Simulation summary

[rev-vdW-DF2//r2SCAN+rVV10] Cl2(ads) on surface-fluorinated monoclinic-phase HfO2(-111) with 18.3 F per 100 Å², coverage 0.76 × 10¹⁴ cm⁻², molecular state (remark: not checked against measurements; the surface is metastable, as it has a lower form): adsorbate binding energy Eb (more negative = stronger binding) = -0.27 eV
[PBE0-D3(BJ)/SMD//B3LYP-D4] aqueous cleavage of the Sn-O bond of Sn(OH)3-OIn(OH)2(H2O) (a cluster model of an oxide of In, Ga, Zn or Sn, such as IGZO or ITO) by oxalic acid, 3 additional explicit water molecules, 1 M etchant, pathway in which the metal first binds the incoming group (remark: this method missed its lab check; the change with temperature is unreliable; the metal has fewer neighbors than in many solids, so may react far more easily than its film; the metal may hold too few waters; ωB97M-V's barriers on metals are below measured ones; forms with a further bridge, which can be much lower, were left out): log10 of the per-bond transition state theory rate in s⁻¹ at 80 °C in 1 M etchant = 3.6
[HSE06-D3(BJ)//r2SCAN+rVV10 with a ωB97M-V cluster correction] Si(100)-(2×1) surface with every surface dimer terminated by one H per atom, etch step (*Si)2(*SiH)SiH + CF2(g) → (*Si)2SiH-CF2-*SiH (CF2 inserting into the Si-Si dimer bond), simulation cell with a 1.18 nm² cross-section parallel to the surface (remark: not checked against measurements): energy of adsorption before the reaction step (negative if bound) = -0.15 eV, reaction energy from the separated reactants to the product = -2.35 eV
[r2SCAN ΔSCF] wurtzite GaN (P63mc), P on N's site next to interstitial N, charge -1, atom: N with 1 P at 1.69 Å and 3 Ga at 1.83 to 2.08 Å, part of the defect (remark: such values missed their lab check): N 1s core-level shift (CLS) referenced to the ideal bulk crystal = -1.63 eV, initial-state component of the nitrogen 1s XPS chemical shift, referenced to the defect-free host = -1.80 eV, final-state contribution to the N 1s core-level shift relative to the perfect crystal = 0.17 eV
[r2SCAN] amorphous InGaZnO4, O atom (bonded to 2 In, 1 Ga and 1 Zn; 2.58 Å from the defect) at an O vacancy (charge +2; the missing O was bonded to 1 In, 2 Ga and 1 Zn; nearest metals Ga at 2.3 Å, In at 2.4 Å, Ga at 2.5 Å, Ga at 2.8 Å and Zn at 2.9 Å) (remark: such values missed their lab check; a learned potential made the glass): ¹⁷O quadrupolar coupling constant C_Q = 5.12 MHz, EFG tensor asymmetry = 0.62
[optB88-vdW//rev-vdW-DF2] CH3NHCH2CH2N(CH3)CH3(ads) → CH3N(CH3)CH2CH2NCH3(ads) + H(ads) on NiSi(111) with mixed Ni/Si termination (remark: the same calculation in rev-vdW-DF2 missed its lab check): transition-state energy relative to the adsorbed reactant = 0.66 eV, TS energy vs. gas-phase reactant = -1.24 eV
[PBEsol (partly with r2SCAN force constants) + T-matrix and Boltzmann transport] β-Ga2O3 (C2/m, no. 12), H substituting for O (H_O), three-coordinate oxygen site (two Ga_tet neighbors), defect charge +1, electron–phonon scattering not included, 1 × 10²⁰ defects per cm³ (remark: the same calculation in r2SCAN missed its lab check on dopants that give free carriers; the defect's scattering is probably a little low): ⟨τph-def⁻¹⟩ at 1.5 THz = 0.99 ns⁻¹, ⟨τph-def⁻¹⟩ at 2 THz = 3.4 ns⁻¹, ⟨τph-def⁻¹⟩ at 3 THz = 53 ns⁻¹, ⟨τph-def⁻¹⟩ at 4 THz = 42 ns⁻¹, ⟨τph-def⁻¹⟩ at 6 THz = 64 ns⁻¹
[PBE0-D3(BJ)//ωB97X-D3(BJ)] gas-phase ion-pair dissociation e⁻ + YCl2Br → YCl2⁺ + Br⁻ + e⁻ (remark: not checked against measurements): thermodynamic threshold energy at 0 K = 7.92 eV
[PBEsol on rescaled r2SCAN geometries] trigonal Ta2C (P-3m1, no. 164), H in an interstitial position (H_i), alternative low-energy configuration, H coordinated to 6 Ta and 2 C, 2.17 Å from the closest Ta site of the defect-free lattice (remark: not checked against measurements): energy relative to the most stable r2SCAN site (H with 4 Ta neighbors) excluding zero-point energy = 0.02 eV
[ωB97M-V//ωB97X-D3(BJ)] the gas-phase reaction CH3C(O)OH + SiCl(OSiH3)3 → HCl + Si(OSiH3)3(OC(O)(CH3)), second reactant: a molecular model of a chloride; surface modeled: silica (remark: not checked against measurements): enthalpy of activation at 298 K (singlet pathway, from separated reactants) = 60.5 kJ/mol
[RPBE//rev-vdW-DF2] formation of Ta(HBr)(NH2)Br3* from Ta(NH3)Br4* on the N-terminated (10-11) facet of ε-phase TaN (remark: this method puts whole depositions too far uphill): reaction energy at infinite separation of the adsorbed species = 1.17 eV
[HSE06 on r2SCAN geometries] C (Fd-3m), under a constant hydrostatic pressure of 4 GPa, in shear on (111) along [11-2], other stresses relaxed, stress and strain counted from the hydrostatic state (remark: not checked against measurements): theoretical shear strength estimated at the r2SCAN peak-stress strain = 105.5 GPa
[DD-PBE0 on HSE06 geometries] β-Si3N4, complex formed by H in an interstitial position and P substituting for Si (H_i–P_Si), charge +1, spin 1/2, about C1 symmetry, nucleus: Si with 4 N at 1.72 to 1.78 Å, 2.7 Å from the atom with the most spin, mean of 2 alike (remark: this charge is never the stable one; the isotropic part lacks core polarization): ²⁹Si isotropic hf coupling (Axx + Ayy + Azz)/3 = -2.65 MHz, anisotropic ²⁹Si hyperfine constant b (A∥ = a + 2b) = -0.48 MHz
[harmonic transition-state theory on RPBE//rev-vdW-DF2] CCC* + C* formation from the star isomer of C4* on the Si-terminated (10-12) surface of TaSi2, star-C4: three bare carbon atoms around a fourth (remark: the surface itself rearranges; a lower minimum than the products' lies just after the saddle): log10 kb (s⁻¹ per site, unit coverages) at 300 °C = 7.5
[HSE06//r2SCAN+rVV10] α-cristobalite SiO2(101) with 4.9 F per nm², after replacing 1.8 O per nm² by 2 F each, reaction O(surface) + 2 HF(g) → 2 F(surface) + H2O(g), 1.63 nm² cell (remark: not checked against measurements): avg. reaction energy, zero to current coverage = -0.59 eV, avg. reaction energy, initial coverage 1.2 nm⁻², final coverage as stated = -0.36 eV
[transition-state theory on r2SCAN+rVV10] wurtzite-type CoO(0001) surface with a bridging OH coverage of 5.7 nm⁻² (model of the native oxide of Co), tetrakis(dimethylamido)hafnium adsorbed on a full inhibitor layer of acetylacetone (enol) (bound by Hacac + OH* → C5H7O2* + H2O; 2.8 per nm²), cell footprint 1.40 nm² (remark: not checked against measurements; with estimated vibrations): activation energy for molecular desorption from the Arrhenius equation at 250 °C = 0.65 eV, log10 of the pre-exponential for desorption of the adsorbed molecule without reaction, in s⁻¹, at 250 °C = 19.1, base-10 logarithm of the rate constant for desorption of the intact molecule in s⁻¹ at 150 °C = 11.4, base-10 logarithm of the rate constant for desorption of the intact molecule in s⁻¹ at 250 °C = 12.9